Boltzmann equation in the hybrid HSE06 predicts that rhombohedral IInPbSe [R3m] (temperature: 300) has a mean width of the phonons, as a share of their frequency, at 300 K by the Boltzmann equation in HSE06 of 10.80 %.

Boltzmann equation in the hybrid HSE06 predicts that orthorhombic HfN6Re2W [Amm2] (temperature: 300) has a mean width of the phonons, as a share of their frequency, at 300 K by the Boltzmann equation in HSE06 of 0.31 % and a share of the lattice thermal conductivity that is tunnelling between modes at 300 K by the Boltzmann equation in HSE06 of 0.44 %.

Boltzmann equation in the hybrid HSE06 gives orthorhombic Al2GaS5Tl [Pna2_1] (temperature: 300) a mean width of the phonons, as a share of their frequency, at 300 K by the Boltzmann equation in HSE06 of 8.40 %.

Boltzmann equation in the hybrid HSE06 gives delafossite CuFeO2 (temperature: 300) a mean width of the phonons, as a share of their frequency, at 300 K by the Boltzmann equation in HSE06 of 1.84 % and a share of the lattice thermal conductivity that is tunnelling between modes at 300 K by the Boltzmann equation in HSE06 of 0.96 %.

Boltzmann equation in the hybrid HSE06 gives orthorhombic CuO4Pd3 [Pmna] (temperature: 300) a mean width of the phonons, as a share of their frequency, at 300 K by the Boltzmann equation in HSE06 of 0.40 % and a share of the lattice thermal conductivity that is tunnelling between modes at 300 K by the Boltzmann equation in HSE06 of 0.00 %.

Boltzmann equation in the hybrid HSE06 gives Mg4VO5 [R-3m] (temperature: 300) a mean width of the phonons, as a share of their frequency, at 300 K by the Boltzmann equation in HSE06 of 0.72 % and a share of the lattice thermal conductivity that is tunnelling between modes at 300 K by the Boltzmann equation in HSE06 of 1.91 %.

Boltzmann equation in the hybrid HSE06 predicts that rhombohedral NiO3Pt [R-3] (temperature: 300) has a mean width of the phonons, as a share of their frequency, at 300 K by the Boltzmann equation in HSE06 of 0.81 % and a share of the lattice thermal conductivity that is tunnelling between modes at 300 K by the Boltzmann equation in HSE06 of 0.70 %.

Boltzmann equation in the hybrid HSE06 predicts that pyrochlore Lu2O7V2 (temperature: 300) has a mean width of the phonons, as a share of their frequency, at 300 K by the Boltzmann equation in HSE06 of 17.73 %.

Boltzmann equation in the hybrid HSE06 predicts that rhombohedral FHKNa [R3m] (temperature: 300) has a mean width of the phonons, as a share of their frequency, at 300 K by the Boltzmann equation in HSE06 of 11.97 %.

Boltzmann equation in the hybrid HSE06 predicts that Ba4GaAl5MoO16 [I-4m2] (temperature: 300) has a mean width of the phonons, as a share of their frequency, at 300 K by the Boltzmann equation in HSE06 of 16.85 %.

Boltzmann equation in the hybrid HSE06 gives monoclinic Na2NiO4Pb [C2/c] (temperature: 300) a mean width of the phonons, as a share of their frequency, at 300 K by the Boltzmann equation in HSE06 of 3.17 % and a share of the lattice thermal conductivity that is tunnelling between modes at 300 K by the Boltzmann equation in HSE06 of 11.35 %.

Boltzmann equation in the hybrid HSE06 predicts that cubic Mg3MnO4 [Pm-3m] (temperature: 300, grain: 20) has a mean width of the phonons, as a share of their frequency, at 300 K by the Boltzmann equation in HSE06 of 1.43 % and a share of the lattice thermal conductivity that is tunnelling between modes at 300 K by the Boltzmann equation in HSE06 of 2.29 %.

Boltzmann equation in the hybrid HSE06 predicts that manganochromite (Cr2MnO4) (temperature: 300, grain: 20) has a mean width of the phonons, as a share of their frequency, at 300 K by the Boltzmann equation in HSE06 of 0.52 % and a share of the lattice thermal conductivity that is tunnelling between modes at 300 K by the Boltzmann equation in HSE06 of 1.38 %.

Boltzmann equation in the hybrid HSE06 gives orthorhombic OV [Pmmn] (temperature: 300) a mean width of the phonons, as a share of their frequency, at 300 K by the Boltzmann equation in HSE06 of 0.59 % and a share of the lattice thermal conductivity that is tunnelling between modes at 300 K by the Boltzmann equation in HSE06 of 0.19 %.

Boltzmann equation in the hybrid HSE06 gives orthorhombic CuHMgO5V [P2_12_12_1] (temperature: 300) a mean width of the phonons, as a share of their frequency, at 300 K by the Boltzmann equation in HSE06 of 3.00 % and a share of the lattice thermal conductivity that is tunnelling between modes at 300 K by the Boltzmann equation in HSE06 of 26.39 %.

Boltzmann equation in the hybrid HSE06 gives K6CdTl6Pb6 [R-3] (temperature: 300) a mean width of the phonons, as a share of their frequency, at 300 K by the Boltzmann equation in HSE06 of 16.16 %.

Boltzmann equation in the hybrid HSE06+D3 gives tetragonal As2BaGe [I-42d] (temperature: 300) a mean width of the phonons, as a share of their frequency, at 300 K by the Boltzmann equation in HSE06 of 3.99 % and a share of the lattice thermal conductivity that is tunnelling between modes at 300 K by the Boltzmann equation in HSE06 of 16.15 %.

Boltzmann equation in the hybrid HSE06 predicts that MnCl2 [Fd-3m] (temperature: 300) has a mean width of the phonons, as a share of their frequency, at 300 K by the Boltzmann equation in HSE06 of 4.80 % and a share of the lattice thermal conductivity that is tunnelling between modes at 300 K by the Boltzmann equation in HSE06 of 12.00 %.

Boltzmann equation in the hybrid HSE06 gives orthorhombic CsCuO [Cmcm] (temperature: 300) a mean width of the phonons, as a share of their frequency, at 300 K by the Boltzmann equation in HSE06 of 9.65 %.

Boltzmann equation in the hybrid HSE06+D3 gives trigonal As2MoTe2 [P3m1] (temperature: 300) (remark: relaxed again to a c axis 12% shorter than its try's) a mean width of the phonons, as a share of their frequency, at 300 K by the Boltzmann equation in HSE06 of 0.47 % and a share of the lattice thermal conductivity that is tunnelling between modes at 300 K by the Boltzmann equation in HSE06 of 0.49 %.

Boltzmann equation in the hybrid HSE06 gives cubic Ni6O8Si [Fm-3m] (temperature: 300) a mean width of the phonons, as a share of their frequency, at 300 K by the Boltzmann equation in HSE06 of 1.58 % and a share of the lattice thermal conductivity that is tunnelling between modes at 300 K by the Boltzmann equation in HSE06 of 2.77 %.

Boltzmann equation in the hybrid HSE06 gives MgVO2 [R-3m] (temperature: 300) a mean width of the phonons, as a share of their frequency, at 300 K by the Boltzmann equation in HSE06 of 0.62 % and a share of the lattice thermal conductivity that is tunnelling between modes at 300 K by the Boltzmann equation in HSE06 of 0.45 %.

Boltzmann equation in the hybrid HSE06 gives Ni2(SeO3)ClF [P212121] (temperature: 300) a mean width of the phonons, as a share of their frequency, at 300 K by the Boltzmann equation in HSE06 of 4.10 % and a share of the lattice thermal conductivity that is tunnelling between modes at 300 K by the Boltzmann equation in HSE06 of 29.29 %.

Boltzmann equation in the hybrid HSE06 gives triclinic Al6Ni7O18Sr [P-1] (temperature: 300) a mean width of the phonons, as a share of their frequency, at 300 K by the Boltzmann equation in HSE06 of 1.64 % and a share of the lattice thermal conductivity that is tunnelling between modes at 300 K by the Boltzmann equation in HSE06 of 18.52 %.